DFT results

Formula, Symmetry, Case, Theory, Result
Ca₂IrZn, R3m, -, r2SCAN+rVV10, energy of formation -0.32 eV per atom
CaZnO₂(110) surface, Pna2₁, "terminated by O over Zn, O and Ca, from the bulk band edges", r²SCAN, electron affinity 2.31 eV